Computed values

Within DFT-PBEsol, tetragonal IrPtAg2Al4 (No. 99) is found to have a density of states within about 0.2 eV of the Fermi level of 0.298 states/eV per atom.
Mn2SnAl (P4/mmm) was studied in HSE03, where its density of states within about 0.2 eV of the Fermi level equals 0.475 states/eV per atom, its spin polarisation near the Fermi level equals -48.84 % and its largest spin moment on one atom equals 3.563 μB.
cubic cadmium monoxide (No. 225) was studied in vdW-DF3-opt1, where its density of states within about 0.2 eV of the Fermi level equals 0.244 states/eV per atom and its mean Fermi velocity equals 2.350 10⁵ m/s.
Within DFT-r2SCAN, Sc4PSe3 (I4/mmm) (on the lattice of Sc4AsSe3) is found to have a density of states within about 0.2 eV of the Fermi level of 0.432 states/eV per atom, a shear modulus (Hill average) of 51.09 GPa, a Young's modulus (Hill average) of 126.7 GPa, an elastic constant C11 of 192.0 GPa, an elastic constant C12 of 29.62 GPa and an elastic constant C13 of 31.98 GPa.
NbMoAl6 (P4/mmm) was studied in DFT-HSE06, where its density of states within about 0.2 eV of the Fermi level equals 0.317 states/eV per atom.
monoclinic Co4Pt3Mn2 (No. 12) (-1.2% biaxial strain in the (001) plane) was studied in DFT-r2SCAN, where its density of states within about 0.2 eV of the Fermi level equals 0.605 states/eV per atom, its spin polarisation near the Fermi level equals -47.98 % and its largest spin moment on one atom equals 3.814 μB.
orthorhombic MgRuIn (No. 38) (-2.4% biaxial strain in the (001) plane) was studied in DFT-r2SCAN (remark: doubtful: the average over energy may be far from the value at the Fermi level itself, and can even change the other way), where its density of states within about 0.2 eV of the Fermi level equals 0.373 states/eV per atom.
Co2PdPt2 (C2/m) was studied in DFT-r2SCAN, where its density of states within about 0.2 eV of the Fermi level equals 0.853 states/eV per atom, its spin polarisation near the Fermi level equals -68.11 % and its largest spin moment on one atom equals 2.116 μB.
alpha-diplatinum silicide was studied in r2SCAN+D3(BJ)-ATM+SOC, where its density of states within about 0.2 eV of the Fermi level equals 0.256 states/eV per atom and its mean Fermi velocity equals 9.707 10⁵ m/s.
Within DFT-PBEsol, tetragonal Ta2Ru5Co (No. 123) (+3% biaxial strain in the (100) plane, other dimensions held) is found to have a density of states within about 0.2 eV of the Fermi level of 1.236 states/eV per atom, an energy relative to the unstrained cell of 46.77 meV/atom and a mean in-plane stress, positive in tension of 16.90 GPa.
1T-TaSe2 (P-3m1) was studied in DFT (LDA), where its density of states within about 0.2 eV of the Fermi level equals 0.546 states/eV per atom, its mean Fermi velocity equals 4.995 10⁵ m/s, its shear modulus (Hill average) equals 39.69 GPa, its Young's modulus (Hill average) equals 97.13 GPa, its elastic constant C11 equals 167.5 GPa and its elastic constant C12 equals 34.12 GPa.
Within DFT-HSE06, Mn2CoGe (F-43m) (remark: doubtful: the run may have ended in a false, metastable or unconverged electronic or spin state) is found to have a density of states within about 0.2 eV of the Fermi level of 0.170 states/eV per atom, a spin polarisation near the Fermi level of 62.07 % and a largest spin moment on one atom of 3.985 μB.
rhombohedral Sb3Se4 (No. 166) (-2.4% uniaxial strain along [11-20]) was studied in vdW-DF, where its density of states within about 0.2 eV of the Fermi level equals 0.378 states/eV per atom and its uniaxial stress, positive in tension equals 0.283 GPa.
monoclinic Fe3Ni (No. 10) (-1% uniaxial strain along [100]) was studied in PBEsol+SOC, where its density of states within about 0.2 eV of the Fermi level equals 1.040 states/eV per atom, its largest spin moment on one atom equals 2.430 μB and its largest orbital moment on one atom, in size equals 0.048 μB.
Within DFT (LDA), tetragonal PbHg4S5 (No. 139) is found to have a density of states within about 0.2 eV of the Fermi level of 0.283 states/eV per atom.
Within optB88-vdW, tetragonal Rh5GaP (No. 123) is found to have a density of states within about 0.2 eV of the Fermi level of 0.791 states/eV per atom.
Within LAK, hexagonal YbPdAs (No. 189) (at 6 GPa) (remark: doubtful: the pseudopotential, basis or grid may have caused an error) is found to have a density of states within about 0.2 eV of the Fermi level of 0.469 states/eV per atom.
MgMnRhPt (F-43m) was studied in DFT-PBEsol, where its density of states within about 0.2 eV of the Fermi level equals 0.476 states/eV per atom, its mean Fermi velocity equals 3.182 10⁵ m/s, its spin polarisation near the Fermi level equals 39.17 %, its shear modulus (Hill average) equals 76.24 GPa, its Young's modulus (Hill average) equals 197.5 GPa and its elastic constant C11 equals 223.7 GPa.
Within PBEsol+D3(BJ), orthorhombic CaAsF (No. 63) (remark: doubtful: the k-mesh, or the interpolation on it, may be too coarse) is found to have a density of states within about 0.2 eV of the Fermi level of 0.116 states/eV per atom.
tetragonal Ti5Pd (No. 123) was studied in WC, where its density of states within about 0.2 eV of the Fermi level equals 1.296 states/eV per atom.
orthorhombic PdNi2B (No. 63) (-1% biaxial strain in the (001) plane) was studied in DFT-r2SCAN, where its density of states within about 0.2 eV of the Fermi level equals 0.578 states/eV per atom, its energy relative to the unstrained cell equals 1.322 meV/atom and its mean in-plane stress, positive in tension equals -2.205 GPa.
tetragonal Lu4ZrAg5 (No. 123) (+3.6% shear strain between [001] and [110]) was studied in DFT-PBEsol, where its density of states within about 0.2 eV of the Fermi level equals 0.777 states/eV per atom, its energy relative to the unstrained cell equals 3.670 meV/atom and its shear stress equals 1.603 GPa.
orthorhombic PdPtNi4B2 (No. 38) (+0.8% biaxial strain in the (001) plane) was studied in DFT-HSE06 (remark: doubtful: it relaxed to a cell whose proportions differ from the given one's by over 8%), where its density of states within about 0.2 eV of the Fermi level equals 0.328 states/eV per atom, its energy relative to the unstrained cell equals 1.200 meV/atom and its mean in-plane stress, positive in tension equals 2.144 GPa.
CoPt2Cu2Al (Fmm2) was studied in DFT-r2SCAN (remark: doubtful: the cells may be in different spin or electronic states, so their differences needn't come from the stated change), where its density of states within about 0.2 eV of the Fermi level equals 0.786 states/eV per atom, its spin polarisation near the Fermi level equals -32.82 % and its largest spin moment on one atom equals 1.785 μB.
Within TPSS, tetragonal MnZn (No. 123) is found to have a density of states within about 0.2 eV of the Fermi level of 0.706 states/eV per atom, a mean Fermi velocity of 3.914 10⁵ m/s, a spin polarisation near the Fermi level of -46.10 % and a largest spin moment on one atom of 2.878 μB. Measurements on Mn0.50Zn0.50 (alloy, β1, CsCl type, Pm-3m) find an ordered moment of 3.4 μB (for Mn, canted, total Mn moment, neutron diffraction).
Within r2SCAN+D3(BJ), MgMoN2 (R-3m) is found to have a density of states within about 0.2 eV of the Fermi level of 0.303 states/eV per atom and a mean Fermi velocity of 4.587 10⁵ m/s.
Within LAK, cubic Cr6PdGa (No. 200) is found to have a density of states within about 0.2 eV of the Fermi level of 0.946 states/eV per atom.
Within DFT-HSE06, monoclinic La3Ru2Ge3 (No. 12) (-1% biaxial strain in the (010) plane) is found to have a density of states within about 0.2 eV of the Fermi level of 0.354 states/eV per atom, an energy relative to the unstrained cell of 2.205 meV/atom and a mean in-plane stress, positive in tension of -1.461 GPa.
Within MGGAC, trigonal NbTi2SSe5 (No. 156) is found to have a density of states within about 0.2 eV of the Fermi level of 0.387 states/eV per atom.
hexagonal Mg3Y3RhAgAu (No. 174) was studied in DFT-HSE06, where its density of states within about 0.2 eV of the Fermi level equals 0.652 states/eV per atom.
Within DFT-PBEsol, tetragonal LaPdIn2Si (No. 107) (+1.8% shear strain between [001] and [100]) is found to have a density of states within about 0.2 eV of the Fermi level of 0.295 states/eV per atom, an energy relative to the unstrained cell of 0.996 meV/atom and a shear stress of 0.814 GPa.
Within DFT-PBEsol, cubic GaGe (No. 216) (on the lattice of SnGe) is found to have a density of states within about 0.2 eV of the Fermi level of 0.718 states/eV per atom, a mean Fermi velocity of 6.273 10⁵ m/s, a shear modulus (Hill average) of 6.87 GPa, a Young's modulus (Hill average) of 18.32 GPa, an elastic constant C11 of 23.04 GPa and an elastic constant C12 of 15.92 GPa.